First-principles data

At the r²SCAN level, Cu2Na2Se4Ti (space group C2/m, No. 12) shows a ρλ product along the least favorable axis of 701 ×10⁻¹⁶ Ω m² and a charge-current spin polarization Pj of -4 %.
At the r²SCAN+rVV10 level, BaAgCdCl6 (space group C2) shows a magnetic moment per atom of 0.00 μ_B/atom.
According to r²SCAN, Sc3CuAu2Zn3 (space group P-62m) has a dNN(Cu–Zn) of 2.49 Å, a dNN(Au–Zn) of 2.74 Å and a dNN(Sc–Au) of 2.81 Å.
According to HSE06, YPd2F11 (space group I4/mcm) has a computed minimum direct band gap of 3.41 eV and a bandgap calculated with spin–orbit coupling (SOC) of 3.37 eV.